the La$_{5}$PSe$_{4}$ (110) surface [I4/mmm, No. 139] (thickness t = 9.0 Å) was studied in HISS, where its N(E) within ~0.2 eV of E$_{F}$ equals 0.335 states/eV per atom.
A neutral barium vacancy defect (Vac$_{\mathrm{Ba}}$) in BaCaZnTe$_{3}$ [Cmcm, No. 63] (36-atom simulation cell) was studied in r²SCAN, where its calculated widest band gap in the vicinity of the Fermi level equals 1.807 eV and its calculated energy separation between the highest filled and lowest empty states equals 0.000 eV.
A neutral lanthanum interstitial (La$_{\mathrm{i}}$) in La$_{3}$Pt$_{2}$Zn$_{4}$ [C2/m, No. 12] (27-atom cell, μ$_{i}$ = μ$_{i}$(pure element)) was studied in HSE06 (remark: doubtful: it includes the strain energy of another functional's geometry), where its formation enthalpy equals 1.70 eV.
In$_{2}$Al$_{9}$GeAs$_{2}$Sb$_{10}$ [P3m1, No. 156] (middle dopant pair) was studied in HSE06 (remark: doubtful), where its cell spin magnetic moment equals 0.500 μB and its maximum local spin moment equals 0.048 μB.
Within GGA-PBEsol, Ba2Sr3Ca [Amm2] is found to have a polycrystalline transverse sound velocity of 1.381 km s⁻¹ and an elastic Debye temperature θ$_{D}$ of 122.7 K.
A neutral tantalum vacancy defect (Vac$_{\mathrm{Ta}}$) (next to 1 Co, 4 Mo and 3 Ru) in Ta$_{4}$Mo$_{2}$RuCo [R$\bar{3}$m, No. 166] (32-atom cell, μ$_{i}$ = μ$_{i}$(pure element)) was studied in HSE06 (remark: doubtful: it includes the strain energy of another functional's geometry), where its formation enthalpy equals 5.32 eV.
Within HSE06, HfAs [R3m] is found to have a N(E) within ~0.4 eV of E$_{F}$ of 0.195 states/eV per atom.
Within vdW-DF-C09, a neutral Se vacancy (site 1 of 3) in Cd4Zn2S3Se3 [Cm] (36-atom cell) is found to have a calculated widest band gap in the vicinity of the Fermi level of 1.584 eV and a calculated energy separation between the highest filled and lowest empty states of 1.584 eV.
Cd7Se5Te2 [I-4m2] was studied in GGA-PBEsol, where its calculated widest band gap in the vicinity of the Fermi level equals 0.355 eV and its calculated energy separation between the highest filled and lowest empty states equals 0.355 eV.
Within BEEF-vdW, NiCo [P2/m, No. 10] is found to have a N(E) within ~0.4 eV of E$_{F}$ of 1.158 states/eV per atom, a spin polarisation of the electronic states near the Fermi level of -71.64 % and a maximum local spin moment of 1.700 μB. Experimentally, NiCo (Fm-3m) has an ordered moment of 1.8 μB (for Co, neutron diffraction).
the Sr$_{3}$Al$_{2}$Sn$_{2}$ (100) surface [Immm, No. 71] (thickness t = 11.1 Å) was studied in r²SCAN, where its surface energy σ equals 0.91 J/m^2.
An aluminum-on-silicon substitution (Al$_{\mathrm{Si}}$) (site 3 of 5) in Sn$_{3}$Si$_{5}$Ge$_{8}$ [Pm, No. 6] (site fraction 1/10) was studied in SG4 (remark: doubtful: it includes the strain energy of another functional's geometry), where its substitution energy equals 0.06 eV.